Formula  Space group  Method  Theoretical density [g/cc]  Nearest-neighbor distance averaged over all atoms [Å]  Unit-cell edge length a [Å]  b [Å]  c lattice constant [Å]  Average nearest-neighbor distance at the 10-coordinate Pt site [Å]
PdPtSi2  Pmc21  DFT-PBE  9.756  2.446  3.557  6.081  5.629  2.690